First-principles data

Within r²SCAN+SOC, CaZnAuAl in Cmc21 is found to have a formation energy per atom of -0.57 eV/atom.